formula	symmetry	system	method	formation energy [eV]
Al32SbN31	P-43m, #215	neutral nitrogen-site vacancy, nitrogen-rich environment	r²SCAN	5.00
yttrium aluminum selenide Y4AlSe2	Cmcm, #63	neutral selenium-site vacancy, selenium-rich environment	r²SCAN+rVV10	4.66
barium gold silicide BaAuSi	P63/mmc, #194	neutral barium-site vacancy, barium-rich environment	r²SCAN	3.78
Li3Mg2NbO6	Fddd	neutral O vacancy, O-rich	r²SCAN	7.02
KNa2CuAg2As2	C2/m, #12	neutral silver-site vacancy, silver-rich environment	r²SCAN	0.98
FeNiPt2 intermetallic	P4/mmm, #123	neutral iron-site vacancy, iron-rich environment	r²SCAN	1.42
barium hafnium titanium oxide Ba2HfTiO6	Fm-3m, #225	neutral oxygen-site vacancy, oxygen-rich environment	r²SCAN+U	6.56
Ag6BiO8(CO3)	Cc, #9	neutral oxygen-site vacancy, oxygen-rich environment	r²SCAN	0.11
hafnium zirconium niobium nitride Hf2Zr3Nb3N8	Im-3m, #229	neutral nitrogen-site vacancy, nitrogen-rich environment	r²SCAN	0.50
Ba8MnFe3S16	Pm	neutral S vacancy, S-rich	r²SCAN+rVV10	0.98
NaYMgWO6	P21, #4	neutral oxygen-site vacancy, oxygen-rich environment	r²SCAN+U	5.79
CdAs2O6	P-31m, #162	neutral oxygen-site vacancy, oxygen-rich environment	r²SCAN	3.96
zinc-blende ZnS	-	neutral zinc-site vacancy, zinc-rich environment	r²SCAN	4.65
Zr3Pt2CuIn2Sb	Cm, #8	neutral copper-site vacancy, copper-rich environment	r²SCAN	2.06
KBaPdTaO6	P63mc, #186	neutral oxygen-site vacancy, oxygen-rich environment	r²SCAN+rVV10	2.18
BiTi3O6	P-1	neutral O vacancy, O-rich	r²SCAN	5.68
Na3Mg2NbO6	P6322	neutral Nb vacancy, Nb-rich	r²SCAN	16.62
Li2Al2W3TeO16	P2, #3	neutral oxygen-site vacancy, oxygen-rich environment	r²SCAN	2.10
cobalt scandium aluminum oxide CoScAlO4	P2/m, #10	neutral oxygen-site vacancy, oxygen-rich environment	r²SCAN+U	5.35
MgZn2Ge6As8	P4332	neutral Zn vacancy, Zn-rich	r²SCAN	2.49
FeGa7(BAs4O16)(AsO4)5	C2, #5	neutral oxygen-site vacancy, oxygen-rich environment	r²SCAN	2.23
NiTi(BO3)2	R-3	neutral O vacancy, O-rich	r²SCAN+U	6.11
palladium selenide Pd7Se2	P21/c, #14	neutral selenium-site vacancy, selenium-rich environment	r²SCAN	1.89
barium bismuth oxide Ba6Bi3O2	I4/mmm, #139	neutral barium-site vacancy, barium-rich environment	r²SCAN+rVV10	4.01
zinc hafnium zirconium nitride ZnHfZrN3	Cm, #8	neutral zinc-site vacancy, zinc-rich environment	r²SCAN	-0.21
Li2Ba2AgAsTe2	P3m1, #156	neutral tellurium-site vacancy, tellurium-rich environment	r²SCAN+rVV10	4.08
beta-Cd3TeO6	-	neutral oxygen-site vacancy, oxygen-rich environment	r²SCAN	2.86
Ba2In2Ta2O9	P-3m1	neutral In vacancy, In-rich	r²SCAN	0.28
zinc scandium selenide ZnSc2Se4	Pnma, #62	neutral selenium-site vacancy, selenium-rich environment	r²SCAN+rVV10	3.67
Al4SbAs3	P63mc, #186	neutral aluminum-site vacancy, aluminum-rich environment	r²SCAN+rVV10	3.91
LaZnAsTe	P3m1, #156	neutral tellurium-site vacancy, tellurium-rich environment	r²SCAN+rVV10	3.50
nickel tantalum oxide Ni5Ta3O12	R3c, #161	neutral oxygen-site vacancy, oxygen-rich environment	r²SCAN	3.78